{"formula": "Ba4Y2ScInSe10", "sg": "Cm", "xc": "PBEsol", "me* [m_e]": 0.45}
{"formula": "ordered InSe0.5S0.5", "sg": "R3m, #160", "case": "freestanding sheet, 2 layers", "xc": "rVV10", "me* [m_e]": 0.17}
{"formula": "ordered AlAs0.75P0.25", "sg": "P-43m, #215", "xc": "PBE", "me* [m_e]": 0.31}
{"formula": "Be10ZnCdO12", "sg": "P1, #1", "xc": "optB88-vdW", "remark": "doubtful: the cell isn't fully relaxed", "me* [m_e]": 0.58}
{"formula": "ordered Hf0.5Zr0.5O2", "sg": "P21, #4", "xc": "PBEsol", "me* [m_e]": 1.32}
{"formula": "WMo2S3Se3", "sg": "Cm, #8", "xc": "GLLB-SC", "remark": "doubtful", "me* [m_e]": 0.60}
{"formula": "SnSiO4", "sg": "C2", "xc": "PBE+D3(BJ)", "me* [m_e]": 0.64}
{"formula": "HfZrTiSiO8", "sg": "P2, #3", "xc": "r²SCAN", "remark": "doubtful", "me* [m_e]": 1.17}
{"formula": "ordered As2S1.5Se1.5", "sg": "Cm, #8", "xc": "LDA", "me* [m_e]": 0.16}
{"formula": "HfZr2Se6", "sg": "R-3, #148", "xc": "r²SCAN", "me* [m_e]": 0.51}
{"formula": "Ga6PN5", "sg": "P31m, #157", "xc": "PBEsol", "me* [m_e]": 0.15}
{"formula": "Sb2NbAsO10", "sg": "Amm2, #38", "xc": "r²SCAN", "me* [m_e]": 0.48}
{"formula": "Cs3BiSbBr9", "sg": "P3m1, #156", "xc": "r²SCAN+D3(BJ)-ATM", "me* [m_e]": 0.39}
{"formula": "AgBiOCl2", "sg": "Cmcm, #63", "case": "freestanding sheet, 1 layer", "xc": "rev-vdW-DF2", "me* [m_e]": 0.47}
{"formula": "Y3AlO6", "sg": "Cmc21", "xc": "RPBE", "remark": "doubtful", "me* [m_e]": 0.65}
{"formula": "CdMg3Se2Te2", "sg": "Cmm2", "xc": "r²SCAN", "me* [m_e]": 0.19}
{"formula": "Pb2CdAs2", "sg": "Cmc21, #36", "xc": "PBE", "remark": "doubtful", "me* [m_e]": 0.34}
{"formula": "alpha-PtO2", "sg": "P-3m1, #164", "case": "freestanding sheet, 2 layers", "xc": "rev-vdW-DF2", "me* [m_e]": 1.10}
{"formula": "ZrSSe", "sg": "P3m1", "case": "sheet, 2 layers", "xc": "r²SCAN+D3(BJ)", "me* [m_e]": 0.48}
{"formula": "ordered SnS1.5Se0.5", "sg": "Pm, #6", "case": "freestanding sheet, 1 layer", "xc": "PBE+D3(BJ)", "me* [m_e]": 0.36}
{"formula": "ScInTa2O8", "sg": "P2", "xc": "RPBE", "me* [m_e]": 1.37}
{"formula": "In2Ga2SSe3", "sg": "Cm, #8", "xc": "r²SCAN", "me* [m_e]": 0.14}
{"formula": "ordered Hf0.5Zr0.5Se2", "sg": "C2/m, #12", "xc": "r²SCAN+D3(BJ)", "remark": "doubtful", "me* [m_e]": 0.49}
{"formula": "Bi3SbTe6", "sg": "Cm, #8", "case": "freestanding sheet, 1 layer", "xc": "LDA", "me* [m_e]": 0.09}
{"formula": "Cs6OBr3Cl", "sg": "R-3c, #167", "xc": "r²SCAN", "me* [m_e]": 0.40}
{"formula": "YAl4N5", "sg": "I4/m, #87", "xc": "PBEsol", "me* [m_e]": 0.39}
{"formula": "Na2GeS3", "sg": "Cmc21, #36", "xc": "PBE", "me* [m_e]": 0.47}
{"formula": "InAlS3", "sg": "R3c, #161", "xc": "PBE", "me* [m_e]": 0.13}
{"formula": "KRbMn2F6", "sg": "Fm-3m, #225", "xc": "PBE", "remark": "not the ground state", "me* [m_e]": 0.49}
{"formula": "Hf2TiS6", "sg": "C2/m, #12", "case": "freestanding sheet, 2 layers", "xc": "PBE+D3(BJ)", "me* [m_e]": 0.55}
{"formula": "ordered W0.5Mo0.5Te2", "sg": "Pmma, #51", "xc": "rev-vdW-DF2", "remark": "doubtful", "me* [m_e]": 0.47}
{"formula": "SnSiGeC3", "sg": "Cm, #8", "xc": "LDA", "remark": "doubtful", "me* [m_e]": 0.29}